Computed values

Task: estimate the r2SCAN result for O interstitial at the coincidence-site interface between θ-CuAl2(001) (Al-terminated) and WC-type TaN(0001) (Ta-terminated) (preferred interstitial site, one solute in every 1.08 nm², 3:15 surface cells coincident, 15° twist, TaN lattice strained by 0.1% and -3.7%) (remark: not checked against measurements; an idealized interface, with no sites tried inside the TaN).
Answer: ΔE for moving the solute from an interstitial site in bulk CuAl2 to the segregation site (negative = downhill) -0.76 eV